When InAs0.9375Sb0.0625/In0.125Al0.875As0.5Sb0.5 on GaSb(001) is calculated with HSE06+SOC, the electron barrier from the first layer into the second is 1.17 eV, the hole barrier from the first layer into the second is 0.0186 eV, the calculated first layer's gap is 0.208 eV and the calculated second layer's gap is 1.39 eV.
We ran a dielectric-dependent hybrid+SOC on La$_{0.5}$Bi$_{0.5}$Al$_{0.25}$Sc$_{0.75}$O$_{3}$/NaNbO$_{3}$, pseudomorphic on NaNbO$_{3}$(001) (remark: this method failed a lab check: barrier for electrons) and found that its electron barrier from the first layer into the second is -0.972 eV.
We ran HSE06+SOC on CdSTe (Te content 75%)/CdSeTe (Te content 62.5%), pseudomorphic on CdSe$_{0.375}$Te$_{0.625}$(001) and found that its electron barrier from the first layer into the second is -0.0435 eV, its hole barrier from the first layer into the second is 0.0388 eV, its calculated first layer's gap is 1.15 eV and its calculated second layer's gap is 1.15 eV.
When GaN/InAlN (In content 12.5%), pseudomorphic on In$_{0.125}$Ga$_{0.875}$N(0001) is calculated with HSE06+SOC, the electron barrier from the first layer into the second is 0.691 eV, the calculated first layer's gap is 3.04 eV and the calculated second layer's gap is 4.16 eV.
We ran HSE06+SOC on GaN/AlGaN (Al content 87.5%), pseudomorphic on GaN(0001) and found that its electron barrier from the first layer into the second is 1.11 eV, its calculated first layer's gap is 3.22 eV and its calculated second layer's gap is 4.80 eV.
We ran HSE06+SOC on InGaAs (In content 68.75%)/InAlAs (In content 68.75%), pseudomorphic on In$_{0.75}$Al$_{0.25}$As(001) and found that its electron barrier from the first layer into the second is 0.380 eV, its hole barrier from the first layer into the second is 0.153 eV, its calculated first layer's gap is 0.405 eV and its calculated second layer's gap is 0.938 eV.
We ran HSE06+SOC on GaAs0.375Sb0.625/In0.1875Al0.75Ga0.0625As on InP(001) and found that its electron barrier from the first layer into the second is 0.224 eV, its hole barrier from the first layer into the second is 0.844 eV, its calculated first layer's gap is 0.648 eV and its calculated second layer's gap is 1.72 eV.
When BiGaO3/NaSbO3 on CaTiO3(001) is calculated with a dielectric-dependent hybrid+SOC (remark: this method failed a lab check: barrier for electrons), the electron barrier from the first layer into the second is -1.47 eV.
We ran a dielectric-dependent hybrid+SOC on PbTiO$_{3}$/NaTa$_{0.5}$Sb$_{0.5}$O$_{3}$, pseudomorphic on LaAl$_{0.75}$Ga$_{0.25}$O$_{3}$(001) (remark: this method failed a lab check: barrier for electrons) and found that its electron barrier from the first layer into the second is 1.17 eV.
We ran HSE06+SOC on In0.5625Al0.1875Ga0.25As/In0.1875Al0.5Ga0.3125As0.25Sb0.75 on InP(001) and found that its electron barrier from the first layer into the second is 0.834 eV, its hole barrier from the first layer into the second is -0.613 eV, its calculated first layer's gap is 0.882 eV and its calculated second layer's gap is 1.10 eV.
When Si/Ge on Si0.92Sn0.08(001) is calculated with HSE06+SOC, the electron barrier from the first layer into the second is 0.644 eV, the hole barrier from the first layer into the second is -0.838 eV, the calculated first layer's gap is 0.857 eV and the calculated second layer's gap is 0.663 eV. Experiment gives the interface of Si with Ge a conduction band offset of 0.222 eV (in size, 298 K, n-Ge on p-Si heterojunction, capacitance-voltage) and a valence band offset of 0.74 eV (in size, Ge grown on Si, not strain-free).
When In$_{0.5}$Al$_{0.3125}$Ga$_{0.1875}$As/In$_{0.125}$Ga$_{0.875}$As$_{0.125}$Sb$_{0.875}$, pseudomorphic on InP(001) is calculated with HSE06+SOC, the electron barrier from the first layer into the second is 0.421 eV, the hole barrier from the first layer into the second is -1.02 eV, the calculated first layer's gap is 1.11 eV and the calculated second layer's gap is 0.517 eV.